Computed values

zirconium cobalt arsenide (ZrCoAs) (F-43m)
functional: PBEsol
directionally averaged hole effective mass (harmonic mean): 1.214 mₑ

ordered Mg0.4Cd0.2Zn0.4O (R3m), (10-10) plane strained biaxially by +1.5%
functional: LDA
directionally averaged hole effective mass (harmonic mean): 0.501 mₑ
energy difference ΔE with respect to the unstrained lattice: 3.154 meV atom⁻¹
avg. in-plane stress (+ = tension): 2.754 GPa

Ag2CO3 (silver carbonate) (C2/m), at 5 GPa
functional: r2SCAN
remark: doubtful
directionally averaged hole effective mass (harmonic mean): 1.555 mₑ

MgGeO3 (magnesium metagermanate) (R32), (11-20) plane strained biaxially by +1.6%
functional: r2SCAN
remark: doubtful
directionally averaged hole effective mass (harmonic mean): 2.460 mₑ

zirconium platinum sulfide (ZrPtS4) (P2/m)
functional: LDA
directionally averaged hole effective mass (harmonic mean): 0.504 mₑ

WSeTe (P-6m2), (0001) plane strained biaxially by -0.75%
functional: PBE+D3(BJ)
remark: doubtful
directionally averaged hole effective mass (harmonic mean): 0.589 mₑ

La2ScAlO6 (P4/mmm)
functional: PBE
remark: doubtful
directionally averaged hole effective mass (harmonic mean): 1.029 mₑ

CuSbPCl (P3m1)
functional: PBE+D3(BJ)
directionally averaged hole effective mass (harmonic mean): 0.651 mₑ

ordered Ba0.5Sr0.5HfO3 (Fm-3m)
functional: optB86b-vdW+U
remark: doubtful
directionally averaged hole effective mass (harmonic mean): 1.207 mₑ

8H-silicon carbide
functional: PBEsol
directionally averaged hole effective mass (harmonic mean): 0.630 mₑ
observed: SiC (alpha, wurtzite, P63mc): hole mass = 1 m_e (300 K)

barium lead tin oxide (BaPb2Sn3O9) (P4/mmm), (001) plane strained biaxially by +2%
functional: PBEsol
remark: doubtful: the gap is so narrow that the bands may be inverted
directionally averaged hole effective mass (harmonic mean): 1.275 mₑ

cubic RbPbI3 (Pm-3m), on the lattice of CsPbI3
functional: PBEsol
directionally averaged hole effective mass (harmonic mean): 0.136 mₑ

ordered Ge0.5Sn0.25Si0.25O2 (Pm)
functional: PBEsol
directionally averaged hole effective mass (harmonic mean): 1.342 mₑ

Mo2Se3Te (Imm2), -3% biaxial strain in the (010) plane
functional: r2SCAN+D3(BJ)
directionally averaged hole effective mass (harmonic mean): 0.719 mₑ
energy difference ΔE with respect to the unstrained lattice: 26.88 meV atom⁻¹
avg. in-plane stress (+ = tension): -6.768 GPa

In3Al2GaO6, sheet
functional: PBEsol
remark: doubtful
directionally averaged hole effective mass (harmonic mean): 0.994 mₑ

zinc-blende cadmium telluride (F-43m), uniaxial [110] strain of -1.2%
functional: revPBE
directionally averaged hole effective mass (harmonic mean): 0.171 mₑ
observed: unstrained CdTe (zincblende, F-43m): hole mass = 0.66 m_e

ordered Hg0.5Zn0.5S (P3m1)
functional: LDA
directionally averaged hole effective mass (harmonic mean): 0.143 mₑ
GH: 23.57 GPa
aggregate Young's modulus Y (VRH): 63.79 GPa
elastic stiffness coefficient c11: 97.76 GPa
elastic stiffness coefficient c12: 55.54 GPa

ordered CdSe0.2Te0.8 (R3m)
functional: PBEsol
directionally averaged hole effective mass (harmonic mean): 0.123 mₑ

MnCl2 (C2/m)
functional: rev-vdW-DF2
remark: doubtful
directionally averaged hole effective mass (harmonic mean): 2.036 mₑ

ordered MgGe0.5Si0.5N2 (Pc), uniaxial [100] strain of +3.6%
functional: PBEsol
directionally averaged hole effective mass (harmonic mean): 1.786 mₑ
uniaxial normal stress (compression negative): 9.525 GPa

barium lanthanum niobium oxide (Ba2LaNbO6) (C2/m), (001) plane strained biaxially by -2%
functional: RPBE
directionally averaged hole effective mass (harmonic mean): 2.708 mₑ

Li2TaNbO6 (R-3), +2% uniaxial strain along [1-100], other dimensions held
functional: PBEsol
remark: doubtful
directionally averaged hole effective mass (harmonic mean): 1.732 mₑ

strontium indium niobium oxide (Sr2InNbO6) (P4/mmm)
functional: LDA
remark: doubtful: the gap is so narrow that the bands may be inverted
directionally averaged hole effective mass (harmonic mean): 0.641 mₑ

yttrium scandium aluminum nitride (YSc2Al3N6) (C2/m)
functional: PBEsol
directionally averaged hole effective mass (harmonic mean): 0.272 mₑ

SiGe (R3m)
functional: PBE
directionally averaged hole effective mass (harmonic mean): 0.156 mₑ

Sc5In2N7 (C2/m), -0.75% biaxial strain in the (001) plane
functional: PBEsol
remark: doubtful
directionally averaged hole effective mass (harmonic mean): 0.616 mₑ

Ag2InGaO4 (C2/m)
functional: vdW-DF
remark: doubtful
directionally averaged hole effective mass (harmonic mean): 0.837 mₑ

NaAgH2S2 (Pccm)
functional: PBE
remark: doubtful
directionally averaged hole effective mass (harmonic mean): 1.405 mₑ

indium gallium oxide (InGaO3) (R32), (0001) plane strained biaxially by +2.4%
functional: RPBE
remark: doubtful
directionally averaged hole effective mass (harmonic mean): 1.744 mₑ

potassium silver telluride (KAgTe) (P4/nmm)
functional: RPBE
directionally averaged hole effective mass (harmonic mean): 0.368 mₑ

Y2HfGeO7 (Cm), at 7.5 GPa
functional: r2SCAN
directionally averaged hole effective mass (harmonic mean): 6.281 mₑ

ordered Mg0.5Zn0.5Al2O4 (F-43m)
functional: r2SCAN
remark: doubtful
directionally averaged hole effective mass (harmonic mean): 1.132 mₑ